PBEsol predicts that the band of the symmetric Ru-C stretch of C bonded to O and Ru (one mode per cell) at the reacting site after the step O-H* + RuCpEt(CO)2 → O-Ru(C5H5)(CO)2* + C2H6 on α-cristobalite SiO2(101) with 4.9 single silanols per nm² (1.6 nm² cell) (remark: such values missed their lab check in r2SCAN+rVV10; the product may have lower forms; less sure, as it couples to atoms that were held) has a harmonic frequency of 505 cm^-1.